LAK on r2SCAN geometries gives an O atom (bonded to 1 In and 2 Ga; 3.15 Å from the defect) at an O vacancy (charge +2; the missing O was bonded to 2 In and 1 Ga; nearest metals In at 2.5 Å, Ga at 3.0 Å, In at 3.0 Å, Zn at 3.1 Å and In at 3.3 Å) in low-density non-crystalline InGaZnO4 (mass density 5.53 g/cm³) (remark: such values missed their lab check; a learned potential made the glass; the sign means little, as η is near 1) a quadrupole coupling C_Q of ¹⁷O of 3.97 MHz.